Relaxed structures from a DFT study of interstitial O near the interface of orthorhombic Hf0.5Zr0.5O2(100) on amorphous SiO2

They can include metastable forms and reference structures, such as a clean host or a free molecule. Learned potentials proposed many of the starting structures, and made any amorphous part.

A periodic cell (Hf50O349Si74Zr50, charge -1, net moment 1 μB), relaxed in HSE06:
523
Lattice="11.3553 11.343 0 -11.2586 11.343 0 0 0 25.8547" pbc="T T T"
O -1.598 7.957 0.031
O 2.898 5.989 0.149
O -6.082 7.298 0.077
O -0.081 10.227 0.07
O -0.453 21.807 0.078
O 4.968 7.637 0.242
O -3.997 8.838 0.219
O -4.513 12.327 0.195
O 6.809 12.396 0.202
O 2.949 17.306 0.188
O 0.371 6.764 0.326
O 7.274 8.85 0.287
O -1.949 13.183 0.268
O 9.354 13.29 0.299
O -8.94 10.934 0.382
O 2.472 10.92 0.389
O 4.904 15.392 0.442
O -6.346 15.468 0.412
O 0.314 18.067 0.417
Zr -8.892 13.116 0.883
Zr -2.149 15.431 0.941
Hf 1.126 16.295 0.949
Zr -2.193 4.117 0.975
Hf 1.117 4.948 0.967
Zr 2.474 13.177 0.95
Hf 3.573 9.289 1.071
Zr 0.032 20.034 1.051
Zr -0.008 8.565 1.224
Hf -7.793 9.463 1.217
Zr 4.656 5.829 1.301
Zr -4.46 10.612 1.315
Zr 6.846 10.681 1.315
Zr 4.737 17.122 1.309
Hf -3.089 7.375 1.397
Hf -0.786 11.933 1.445
Hf 10.525 12.008 1.429
Hf -5.368 14.088 1.367
Hf 5.967 14.089 1.405
Hf -3.007 18.725 1.415
O -0.39 3.687 1.85
O -2.501 10.739 1.769
O -7.035 12.912 1.783
O 4.283 12.917 1.797
O -0.354 15.026 1.838
O -4.681 6.154 1.938
O 1.869 8.451 1.894
O 8.755 10.811 1.851
O -4.667 17.543 1.887
O 1.884 19.794 1.895
O 2.013 3.405 2.446
O 5.319 10.082 2.424
O -3.58 14.655 2.432
O 2.071 14.751 2.439
O 0.933 1.1 2.495
O -6.008 10.123 2.459
O 0.988 12.431 2.467
O 7.744 14.657 2.462
O -1.335 19.265 2.548
O -2.394 5.595 2.603
O 3.194 5.587 2.647
O -7.126 7.922 2.611
O -1.428 7.93 2.57
O -2.367 16.933 2.59
O 4.162 7.91 2.669
O -0.271 10.221 2.703
O 3.29 16.935 2.693
O -0.215 21.576 2.663
O -4.787 12.368 2.767
O 6.507 12.366 2.783
O 0.701 6.166 2.945
O -3.852 8.736 2.913
O 7.494 8.687 2.968
O -8.305 10.717 3.016
O 3.013 10.723 3.049
O -5.975 15.373 3.002
O 5.348 15.367 3.029
O 0.783 17.428 2.982
O -1.463 12.964 3.107
O -1.51 1.658 3.166
Zr 0.261 2.847 3.631
Zr 2.427 7.329 3.622
Zr 4.63 11.841 3.636
Zr -6.651 11.876 3.631
Zr 0.309 14.197 3.617
Zr -4.199 16.451 3.647
Zr 2.457 18.661 3.568
Zr -4.235 5.098 3.681
Zr -2.039 9.698 3.726
Zr 9.288 9.697 3.692
Hf 3.417 4.075 4.005
Hf -0.999 6.298 4.028
Hf -5.67 8.586 3.972
Hf 5.659 8.583 3.969
Hf -10.077 10.881 3.985
Hf 1.257 10.883 3.991
Hf 8.009 13.137 4.043
Hf -3.304 13.158 4.02
Hf 3.477 15.428 4.032
Hf -0.949 17.656 3.995
O -0.948 4.255 4.55
O -5.463 6.54 4.493
O 5.833 6.526 4.478
O 1.258 8.796 4.513
O -3.2 11.107 4.535
O -7.755 13.337 4.472
O 3.557 13.333 4.478
O -0.919 15.579 4.521
O 1.31 20.131 4.515
O 8.116 11.09 4.565
O -6.242 10.348 5.039
O 5.071 10.334 5.04
O 0.562 12.63 5.034
O 0.516 1.284 5.052
O 2.758 5.814 5.115
O -1.734 8.095 5.058
O -3.956 14.901 5.061
O 7.358 14.886 5.088
O 2.804 17.167 5.139
O -1.682 19.443 5.058
O 1.688 3.551 5.245
O -2.83 5.822 5.234
O 1.733 14.896 5.237
O -2.782 17.171 5.215
O -7.35 8.084 5.254
O 3.953 8.075 5.271
O -0.589 10.38 5.276
O -5.07 12.638 5.343
O -0.528 21.725 5.263
O 6.244 12.625 5.37
O 0.195 6.542 5.728
O -4.324 8.831 5.655
O 6.961 8.812 5.68
O -8.821 11.096 5.704
O 2.484 11.096 5.721
O -6.569 15.607 5.711
O 4.746 15.611 5.722
O 0.221 17.873 5.725
O -2.083 13.372 5.758
O 9.227 13.373 5.788
Zr -2.19 4.08 6.311
Zr 4.581 6.338 6.277
Zr 0.08 8.632 6.272
Zr -4.451 10.89 6.285
Zr 6.866 10.878 6.293
Zr -8.949 13.142 6.287
Zr 2.36 13.147 6.287
Zr -2.143 15.432 6.288
Zr 4.621 17.691 6.278
Zr 0.131 19.967 6.257
Hf -3.186 7.43 6.593
Hf -7.657 9.683 6.606
Hf 3.657 9.68 6.615
Hf -0.891 11.982 6.61
Hf 10.422 11.975 6.615
Hf -3.124 18.771 6.584
Hf 1.368 5.138 6.658
Hf -5.398 14.231 6.663
Hf 5.914 14.221 6.673
Hf 1.414 16.488 6.653
O -4.88 6.252 7.121
O 1.924 8.578 7.14
O -4.829 17.589 7.114
O 1.975 19.914 7.137
O -0.356 3.996 7.188
O -2.63 10.853 7.182
O 8.683 10.853 7.196
O -7.123 13.103 7.195
O 4.181 13.105 7.203
O -0.312 15.334 7.173
O 0.831 1.14 7.604
O -1.415 7.967 7.642
O 0.875 12.485 7.597
O -1.363 19.311 7.646
O 3.146 5.672 7.69
O -5.9 10.246 7.652
O 5.406 10.245 7.661
O -3.63 14.791 7.719
O 7.678 14.789 7.737
O 3.198 17.012 7.7
O -2.53 5.701 7.847
O -0.272 10.227 7.827
O -2.48 17.044 7.838
O -0.217 21.566 7.824
O 1.991 3.405 7.946
O -7.033 7.993 7.865
O 4.272 7.992 7.873
O 2.037 14.748 7.939
O -4.737 12.517 7.986
O 6.57 12.515 8.002
O 0.763 6.287 8.343
O -3.785 8.59 8.317
O 7.526 8.587 8.323
O 0.812 17.628 8.341
O -1.525 1.772 8.435
O -8.234 10.838 8.365
O 3.072 10.836 8.373
O -1.482 13.114 8.423
O -6.011 15.322 8.418
O 5.299 15.32 8.426
Zr -4.364 5.233 8.912
Zr 2.504 7.444 8.878
Zr 9.231 9.747 8.883
Zr -2.082 9.752 8.881
Zr 0.228 14.24 8.945
Zr -4.314 16.578 8.906
Zr 2.553 18.787 8.875
Zr 0.182 2.894 8.955
Zr -6.516 11.995 8.957
Zr 4.792 11.992 8.964
Hf -10.082 10.836 9.144
Hf 1.223 10.837 9.144
Hf -1.092 6.433 9.179
Hf -1.044 17.778 9.175
Hf 3.429 4.052 9.348
Hf -5.601 8.722 9.283
Hf 5.71 8.721 9.286
Hf -3.324 13.288 9.347
Hf 3.475 15.397 9.344
Hf 7.986 13.284 9.357
O -5.596 6.631 9.687
O 5.711 6.628 9.686
O 1.222 8.786 9.657
O 1.272 20.128 9.657
O -0.98 4.374 9.835
O -0.937 15.715 9.825
O -2.997 11.298 9.976
O 8.317 11.295 9.988
O -7.713 13.327 9.997
O 3.593 13.327 10
O 0.649 1.228 10.107
O 0.694 12.574 10.104
O -1.698 8.174 10.228
O -6.133 10.486 10.243
O 5.176 10.484 10.25
O -1.648 19.514 10.233
O 2.738 5.843 10.254
O 2.787 17.187 10.256
O -2.886 5.991 10.399
O -0.586 10.396 10.36
O -3.95 15.069 10.41
O 7.359 15.067 10.418
O -2.838 17.334 10.396
O -0.533 21.736 10.361
O -7.407 8.218 10.544
O 1.615 3.558 10.634
O 3.898 8.219 10.552
O -5.055 12.817 10.634
O 6.254 12.814 10.643
O 1.659 14.903 10.623
O -4.276 8.982 10.936
O 7.032 8.98 10.941
O 0.017 6.577 11.011
O -6.59 15.67 11.047
O 4.718 15.67 11.048
O 0.064 17.916 11.008
O -2.138 2.235 11.149
O -9.022 10.866 11.117
O 2.275 10.865 11.119
O -2.092 13.579 11.138
Zr 4.463 6.425 11.443
Zr 0.132 8.687 11.441
Zr 4.513 17.765 11.441
Zr 0.181 20.025 11.441
Zr -2.258 4.299 11.494
Zr -9.078 12.912 11.513
Zr 2.228 12.913 11.51
Zr -2.209 15.642 11.488
Zr -4.565 10.989 11.68
Zr 6.746 10.984 11.686
Hf -1.275 11.777 11.658
Hf 10.031 11.772 11.661
Hf -3.068 7.582 11.825
Hf 1.287 16.627 11.844
Hf -3.02 18.922 11.828
Hf 1.232 5.283 11.851
Hf -5.348 14.414 12.106
Hf 5.961 14.41 12.107
O -4.915 6.405 12.151
O 6.39 6.405 12.152
O 1.817 8.271 12.294
Hf -7.949 9.519 12.303
Hf 3.353 9.525 12.312
O 1.87 19.606 12.286
O -0.441 4.012 12.522
O -0.391 15.356 12.514
O 0.274 1.504 12.6
O 8.458 11.149 12.602
O -2.852 11.155 12.593
O 0.317 12.85 12.603
O 3.002 5.847 12.826
O 3.058 17.182 12.826
O -1.414 8.211 12.876
O -0.345 10.357 12.937
O -1.366 19.552 12.879
O -0.294 21.696 12.938
O -2.522 5.833 12.984
O -7.796 12.37 12.975
O 3.513 12.358 12.967
O -2.474 17.172 12.986
O -6.145 10.426 13.079
O 5.165 10.419 13.084
O -5.181 12.639 13.137
O 6.129 12.635 13.142
O -6.681 7.768 13.172
O 4.623 7.765 13.179
O -3.803 15.181 13.227
O 7.505 15.183 13.229
O 1.888 3.301 13.282
O 1.946 14.641 13.26
Si 0.277 2.886 13.414
Si 0.334 14.236 13.407
O -4.012 8.318 13.519
O 7.295 8.315 13.523
Si -5.192 7.27 13.561
Si 6.114 7.268 13.564
O -6.726 14.794 13.57
O 4.582 14.784 13.57
O 0.801 5.876 13.771
Si -6.474 11.879 13.782
Si 4.834 11.874 13.781
O 0.854 17.212 13.765
Si -0.976 9.308 14.012
Si -0.923 20.646 14.015
Si -3.488 5.187 14.138
Si -3.441 16.526 14.139
O -8.593 9.88 14.168
O 2.711 9.886 14.181
Si 2.275 6.156 14.317
Si 2.327 17.487 14.313
Si 3.167 3.541 14.381
Si 3.214 14.873 14.375
O -4.81 6.057 14.609
O -4.763 17.397 14.609
O 0.301 8.762 14.819
O 0.357 20.089 14.81
O -0.29 2.679 14.863
O -0.191 14.052 14.873
O -2.109 9.621 15.122
O 9.209 9.616 15.133
O 2.899 4.923 15.166
O 2.521 7.471 15.196
Si 1.87 8.961 15.183
O 2.942 16.251 15.164
O 2.581 18.804 15.186
Si 1.927 20.292 15.168
O -6.504 12.038 15.409
O 4.798 12.028 15.408
O -2.606 5.013 15.476
O -8.386 13.736 15.486
O 2.906 13.717 15.47
O -2.566 16.349 15.483
O -10.917 11.644 15.977
O 0.419 11.669 15.995
Si -0.266 1.773 16.198
Si -0.173 13.148 16.208
Si -7.152 13.198 16.372
Si 4.141 13.187 16.363
O -1.743 18.71 16.45
O -1.789 7.376 16.45
O 5.1 14.501 16.526
Si -2.099 8.964 16.617
O 9.541 12.923 16.615
O -1.726 12.964 16.602
O -6.177 14.5 16.551
Si -2.036 20.298 16.628
Si -1.901 5.79 16.721
O 1.774 9.576 16.702
Si -1.853 17.125 16.725
O 1.842 20.91 16.681
O -0.509 5.033 17.062
O -0.458 16.373 17.057
Si 0.604 21.844 17.14
Si 0.537 10.517 17.154
O 0.523 2.647 17.304
O 0.61 14.015 17.325
O 7.532 14.427 17.323
O -3.524 9.163 17.414
O 7.802 9.159 17.433
O -0.867 9.707 17.382
O -3.748 14.409 17.361
O -0.791 21.024 17.389
Si 6.07 14.935 17.742
Si -5.21 14.914 17.778
O -7.596 12.771 17.876
O 3.709 12.757 17.87
Si -2.529 13.52 17.882
Si 8.731 13.525 17.871
Si -0.233 3.824 18.119
O -2.696 5.585 18.093
Si -0.165 15.187 18.135
O 6.122 16.513 18.125
O -2.633 16.924 18.108
O -5.16 16.487 18.182
O -10.428 11.336 18.486
O 0.81 11.351 18.518
O -1.584 3.114 18.701
O -3.1 12.266 18.702
O 8.103 12.314 18.717
O -1.502 14.456 18.723
Si -4.233 8.925 18.883
Si 7.089 8.923 18.9
Si -3.994 5.818 18.984
O 5.584 14.113 19.041
Si -3.917 17.156 19.021
O -5.69 14.063 19.061
O -5.84 9.087 19.176
O 5.475 9.065 19.191
O 0.661 4.327 19.339
O -4.013 7.387 19.272
O 7.317 7.387 19.297
Si -7.021 13.197 19.35
Si 4.281 13.21 19.339
O 0.703 15.723 19.357
O 1.299 6.881 19.689
O 1.297 18.286 19.713
O -3.502 9.945 19.898
O 7.799 9.968 19.907
O 0.587 9.348 20.021
Si 0.315 10.921 19.997
O 10.075 11.258 20.046
Si -2.799 11.387 20.016
Si 8.503 11.415 19.994
Si 0.382 22.352 19.972
O -6.619 11.866 20.137
O 4.734 11.896 20.133
O 0.643 20.787 20.136
O -1.234 11.2 20.208
O -3.863 5.056 20.392
Si 1.162 5.423 20.382
O -8.21 8.715 20.4
O 3.103 8.702 20.431
O -7.945 14.03 20.402
O 3.328 14.023 20.381
O -3.763 16.417 20.442
Si 1.23 16.817 20.392
Si 1.564 8.217 20.567
Si -6.611 8.806 20.601
Si 4.708 8.8 20.619
Si 1.604 19.611 20.601
O 2.621 5.09 20.949
O 2.724 16.474 20.868
O -10.289 11.931 21.083
O 1.076 11.718 21.155
O -6.167 15.755 21.183
O -6.083 7.459 21.328
O -3.328 12.209 21.273
O 8.071 12.208 21.308
O 5.136 15.674 21.269
Si 3.595 3.926 21.444
O 5.235 7.467 21.373
Si 3.606 15.262 21.427
O 0.179 5.529 21.667
O -6.268 9.951 21.696
O 5.073 9.96 21.692
Si -6.639 11.509 21.722
Si 4.741 11.527 21.713
Si -4.667 15.968 21.702
Si 6.649 15.963 21.695
O 0.315 16.877 21.726
O 1.049 7.948 22.083
O 1.138 19.308 22.12
O 7.315 14.609 22.246
O -4.064 14.588 22.26
O -8.067 11.743 22.376
O 3.327 11.776 22.393
Si -4.071 12.993 22.437
Si 7.307 13.016 22.44
Si -9.631 12.09 22.545
O -5.574 12.415 22.535
O 5.807 12.428 22.522
Si 1.75 11.959 22.586
O -4.749 5.801 22.803
Si 0.46 6.625 22.835
O -4.74 17.113 22.846
Si -5.807 7.034 22.871
Si 5.496 7.029 22.913
Si 0.545 18.002 22.885
O 3.457 3.697 23.047
O 3.336 15.017 23.008
O 1.433 2.253 23.105
O 1.407 13.43 23.162
O -10.266 11.083 23.608
O 4.169 17.951 23.586
O 4.115 6.692 23.659
O -0.888 6.755 23.705
O -5.155 8.277 23.702
O 1.257 10.881 23.7
O -0.834 18.083 23.71
O 1.642 6.232 23.843
O 6.203 8.218 23.776
O -3.228 12.711 23.791
O 8.121 12.765 23.815
O 1.7 17.639 23.934
Si 2.551 2.878 24.127
Si 2.513 14.175 24.127
Si 2.851 6.943 24.672
Si 3.002 18.239 24.698
O -7.918 13.093 24.948
O 3.335 13.074 24.957
O 1.1 20.452 25.114
O -8.275 8.432 25.231
O 2.69 8.466 25.178
Si -10.309 10.867 25.218
Si -1.092 6.423 25.296
Si -5.404 8.57 25.263
Si 5.902 8.674 25.28
Si 1.161 11.069 25.287
Si -3.345 13.186 25.305
Si 7.97 13.265 25.315
Si -1.072 17.752 25.295
O 1.88 3.575 25.487
O 1.89 14.905 25.482
O -0.591 16.094 25.512
O -0.613 4.787 25.558
O 5.216 10.09 25.655
O -3.834 14.685 25.667
O 7.46 14.754 25.686
O 0.609 1.148 25.789
O -2.652 5.883 25.834
O -6.115 9.944 25.776
O 0.648 12.534 25.798
O -2.62 17.205 25.845
O -1.605 19.302 25.842
